First-principles data

| Compound | Space group | Functional | Remark | Energy relative to the composition-weighted average of CsInI2 and RbInI2 in their C2/c forms [meV atom⁻¹] |
|---|---|---|---|---|
| ordered Cs0.5Rb0.5InI2 | C2, No. 5 | BLYP | doubtful: it includes the strain energy of another functional's geometry | 6.250 |